Calculated properties

revPBE run on (100)-oriented TiO2-II surface in Pbcn, film 4.6 angstroms in thickness finished: electron affinity = 4.66 eV [experiment: TiO2 (phase not stated): electron affinity 4 eV]
HSE06@PBE run on (10-10)-oriented Ga2AlIn3P3As3 surface in P31m, film 12.3 angstroms in thickness finished: electron affinity = 3.71 eV
r²SCAN+rVV10 run on (110)-oriented rock-salt PbSe surface in Fm-3m, film 13.2 angstroms in thickness finished: electron affinity = 3.64 eV [experiment: PbSe (Fm-3m): electron affinity 4.2 eV]
optB88-vdW run on sudovikovite (PtSe2), 2D slab, 3-layer-thick film finished: electron affinity = 4.90 eV
PBEsol run on (100)-oriented ordered InP0.6Sb0.4 surface in Imm2, film 6.5 angstroms in thickness finished: electron affinity = 4.56 eV
PBEsol run on SrCd2PSb in P3m1, (11-20) surface, 4.5 Å film finished: electron affinity = 3.32 eV
HSE06 run on (110)-oriented InScYN3 surface in I4mm, film 7.0 angstroms in thickness finished: electron affinity = 2.47 eV
r²SCAN+D3(BJ)-ATM run on MoSeTe, neutral vacant Te site (Va_Te) (site 2 of 2) in a sheet, calculated in a cell of 36 atoms (remark: doubtful) finished: electron affinity = 5.01 eV
r²SCAN+D3(BJ) run on ordered In0.75Ga0.25Se0.75S0.25 in Pm, 2D slab, 2-layer-thick film (remark: doubtful) finished: electron affinity = 4.44 eV
PBEsol run on SnHf2S6, 2D slab finished: electron affinity = 5.48 eV
LDA run on Al2NP in P3m1, (11-20) surface, 3.4 Å film finished: electron affinity = 3.32 eV
PBEsol run on (110)-oriented MgO surface, film 8.9 angstroms in thickness finished: electron affinity = 2.62 eV [experiment: MgO (Fm-3m): electron affinity 1 eV]